Simulation summary

Task: estimate the PBEsol on r²SCAN+rVV10 geometries result for a free-standing (011) film of 8 cation layers cut from polar orthorhombic (Pca21) Hf0.5Zr0.5O2 (polar axis c, Hf and Zr in alternate planes, with 2 × (F⁻ added on the positive face and O replaced by F on the negative face) per 37 Å² cell) (remark: not checked against measurements; includes the effect of the field from its faces' net charge; the bare film is only metastable; it may have no barrier to the lower form; only metastable).
Answer: energy change from the bare film (per pair of charges put on the faces, taking up HF and giving off H2O, negative if favorable) -2.310 eV

Task: estimate the r²SCAN on r²SCAN+rVV10 geometries result for a free-standing (100) slab of polar orthorhombic (Pca21) ZrO<sub>2</sub> with 6 cation layers (top and bottom surfaces each with 2 adsorbed HCl per 26 Å² cell, polar direction c) (remark: not checked against measurements; the bare film is only metastable).
Answer: energy change from the bare film (per HCl taken up, negative if favorable) -1.265 eV

Q: What does r²SCAN on r²SCAN+rVV10 geometries give for a free-standing (112) film of 8 cation layers cut from tetragonal (P42/nmc) HfO2 (indexed on a 3.6 × 3.6 × 5.2 Å cell, with 1 × (O replaced by 2 Cl) on each face per 36 Å² cell) (remark: not checked against measurements; the bare film is only metastable; it may have no barrier to the lower form; only metastable)?
A: The energy change from the bare film (per O replaced by 2 Cl, taking up HCl and giving off H2O, negative if favorable) is -2.855 eV.